Simulation summary

When the surface reaction Al(CH3)2Br(a) → Al(CH3)Br(a) + CH3(a) over Al-terminated TiAl(110) (γ phase) is calculated with rev-vdW-DF2 (remark: this method puts whole depositions too far uphill), the reaction energy with each species adsorbed separately is -0.01 eV. When ring-opening reaction of cyclo[CCHCHCHCH]* to adsorbed CHCHCHCHC over Ru(10-15) is calculated with r2SCAN+rVV10//rev-vdW-DF2 (remark: not checked against measurements), the reaction energy with each species adsorbed separately is -0.16 eV. We ran rev-vdW-DF2 on the MoSi2(10-11) surface reaction CH3CC* → CH2CC* + H* (hexagonal crystal structure, Si-terminated slab) (remark: not checked against measurements) and found that its reaction energy with each species adsorbed separately is 0.68 eV. When CoF* → Co* + F* on Co(0001) is calculated with RPBE//rev-vdW-DF2 (remark: this method puts whole depositions too far uphill), the reaction energy with each species adsorbed separately is 0.58 eV. When W(C2H5)(ads) → W(ads) + C2H5(ads) on W(110) is calculated with optB88-vdW//rev-vdW-DF2 (remark: this method puts whole depositions too far uphill), the reaction energy with each species adsorbed separately is -0.20 eV. When the decomposition of chemisorbed or physisorbed CH3NC(CH3)NCH to surface-bound CH3NC(CH3)NC and H on Co/Si-terminated CoSi(100) is calculated with r2SCAN+rVV10//rev-vdW-DF2 (remark: not checked against measurements; the slab's lower magnetic state isn't used), the reaction energy with each species adsorbed separately is 0.59 eV. We ran rev-vdW-DF2//r2SCAN+rVV10 on the reaction O-H* + Hf(MeCp)2Me(OMe) → O-Hf(MeCp)2(OMe)* + CH4 (Hf(MeCp)2Me(OMe) = methoxo(methyl)bis(methylcyclopentadienyl)hafnium) on amorphous SiO2 with a methylated surface, used as a model of SiOCH, having 2.8 Si-CH3 and 1.4 OH per square nanometer (surface cell area 1.45 nm²) (remark: not checked against measurements; one patch of a glass that a learned potential made; the slab may have a lower form) and found that its energy change of reaction from isolated reactants to adsorbed products is -2.55 eV, its reaction energy including product desorption, relative to the separated reactants is -2.38 eV and its ΔE_des (gaseous product) is 0.17 eV. When the reaction OCHNCHO* → CHNCHO* + O* on Cu(111) is calculated with r2SCAN+rVV10//rev-vdW-DF2 (remark: not checked against measurements), the reaction energy with each species adsorbed separately is 1.69 eV. We ran r2SCAN on r2SCAN+rVV10 geometries on the reaction La-O + HF → La-F + H-O of one molecule with one La-O bond in amorphous phase of LaAlO3 (at a representative 2.59 Å La–O bond, with the attacked La coordinated by 7 O, and the leaving O by 1 Al and 3 La at 92°, 99° and 102° to that bond) (remark: the same calculation in r2SCAN+rVV10 missed its lab check on reaction energies; a learned potential made the glass; other bonds change too; the search is unsure in glasses with a metal; the molecule falls apart with no barrier) and found that its product-state energy with the free molecule plus empty glass as the zero of energy (negative = more stable) is -0.48 eV. When the reaction MoH(EtCp)2* → Mo(EtCp)2* + H* on Mo(110) is calculated with RPBE//rev-vdW-DF2 (remark: this method puts whole depositions too far uphill), the reaction energy with each species adsorbed separately is -0.17 eV. When the reaction MoOCl4 → MoOCl3* + Cl* on hydroxylated monoclinic ZrO2(-111), with 4.5 bridging OH per nm² (1.33 nm² cell) is calculated with optB88-vdW//r2SCAN+rVV10 (remark: not checked against measurements; other bonds change too), the energy change of reaction from isolated reactants to adsorbed products is -2.31 eV. When the transfer of one CH3CH(CH2)CH3 ligand from adsorbed Al(CH3CH(CH2)CH3)2 to the Al/Ir-terminated IrAl(110) surface to leave adsorbed Al(CH3CH(CH2)CH3) is calculated with optB88-vdW//rev-vdW-DF2 (remark: this method puts whole depositions too far uphill), the reaction energy with each species adsorbed separately is -0.19 eV.